Computed values

Crystal; Symmetry; System; Method; Mean distance from H to 2 Mo neighbours (for the defect's H) [Å]; Bond length F-H (at the defect) [Å]
2H-molybdenum disulfide; P6_3/mmc; H_i–F_S, 2H polytype, lattice fixed to experiment, defect charge -1, point group Cs; GGA-PBEsol; 1.863; 1.845